La6Zn4AlGa (space group I4/mmm) / r²SCAN+SOC / heat of formation -0.4 eV/atom
2H-CuO₂Y (space group P6₃/mmc) / DD-RSH-CAM / calculated Eg 5.0 eV [experiment: CuO2Y (phase not stated): optical gap = 3.5 eV]